Computed values

[HSE06 hybrid DFT] cadmium selenide (CdSe) in No. 154, in the unit cell of HgSe: calculated smallest direct gap = 0.991 eV; vs lab value: unstrained CdSe (P63mc): band gap = 1.74 eV (300 K)
[HSE06@PBE] Pb3TeO6 in Cmcm: calculated smallest direct gap = 2.156 eV
[DFT-LDA] K2LiVS4 in No. 70, +2% (001) biaxial strain, out-of-plane dimension fixed: calculated smallest direct gap = 1.402 eV
[revTPSS] rutile HfO2 in P42/mnm: calculated smallest direct gap = 4.023 eV; vs lab value: HfO2 (phase not stated): smallest direct gap = 5.9 eV
[GW (G0W0 from PBE)] rubidium bromide (RbBr) in No. 221, shear strain of +6.75% between the [001] and [110] directions: calculated smallest direct gap = 7.037 eV; vs lab value: unstrained RbBr (rocksalt, Fm-3m): band gap = 7.4 eV
[GW (G0W0 from PBE)] YScAlN3 in No. 156: calculated smallest direct gap = 2.368 eV
[MS2] Ca2CrMoO8 in No. 119 (remark: doubtful): calculated smallest direct gap = 2.945 eV
[DFT (PBE)] CuInPI in I212121, +3% biaxial strain in the (100) plane: calculated smallest direct gap = 0.410 eV
[HSE06 hybrid DFT] GeSi7 in No. 25, shear strain of +4.5% between the [100] and [010] directions: calculated smallest direct gap = 1.116 eV
[GW (G0W0 from PBE)] HZO (HfZrO4) in No. 115, uniaxial strain ∥ [001]: -1.5%, transverse dimensions constant: calculated smallest direct gap = 5.829 eV
[mBJ] Sr2HfSnO6 in C2/m, at 4 GPa: calculated smallest direct gap = 5.812 eV
[HSEsol] calcium titanate (CaTiO3) in No. 148: calculated smallest direct gap = 5.305 eV; vs lab value: CaTiO3 (orthorhombic perovskite, Pnma): smallest direct gap = 3.5 eV (Gamma-Gamma, approximate)